* gas-phase dissociative ionization e⁻ + SeCl(SMe) → SeCl + SMe⁺ + 2 e⁻: PBE0-D3(BJ)//ωB97X-D3(BJ) (remark: not checked against measurements) 0 K thermochemical threshold energy 11.59 eV
* the gas-phase dissociative electron attachment e⁻ + Cr(acac)2 → Cr(acac)⁻ + acac, acac: acetylacetonato: B2GP-PLYP-D3(BJ)//ωB97X-D3(BJ) (remark: not checked against measurements) 0 K thermochemical threshold energy 5.07 eV